First-principles data

Calculations on an O atom (bonded to 1 In and 2 Ga; to 1 In, 2 Ga and 1 Zn without the defect; 3.84 Å from the defect) at interstitial H (charge -1; as a hydroxyl; nearest metals Ga at 2.4 Å, In at 2.6 Å, Ga at 2.7 Å, Ga at 2.9 Å and Zn at 3.1 Å) in a-InGaZnO$_{4}$ (cooling rate 3 K/ps) with DFT (r2SCAN) (remark: such values missed their lab check; a learned potential made the glass; metals trap two of the electrons, and in HSE06 such forms are almost never as stable as charge +1; the sign means little, as η is near 1) yield a ¹⁷O NMR quadrupolar coupling parameter C_Q of 4.85 MHz and a quadrupolar asymmetry parameter η$_{Q}$ of 0.97. With r2SCAN+rVV10, we obtain for a C atom (in C4H10Ga; bonded to 3 H and C; one of 2 alike) of reacted GaEt3 (split into C4H10Ga (on Al and Ni) and C2H5 (on Al and Ni)) on clean NiAl(110) (1.08 nm⁻² coverage) (remark: other products may be lower) a r(C-H) of 1.09 angstrom, a d_C-C of 1.53 angstrom and a Δz above the uppermost heavy atom of the adsorbate-free surface of 3.7 angstrom.